DFT results

Cs₂RbKH₄ in #123; rev-vdW-DF2 (remark: doubtful: the cell and its end members may not have kept one structure); mixing enthalpy with respect to Pm3̄m Rb₃KH₄ and Pm3̄m Cs₃KH₄: 20.41 meV per atom
CsRb₂KH₄ in #123; r2SCAN+D3(BJ) (remark: doubtful: the cell and its end members may not have kept one structure); mixing enthalpy with respect to Pm3̄m Rb₃KH₄ and Pm3̄m Cs₃KH₄: 9.345 meV per atom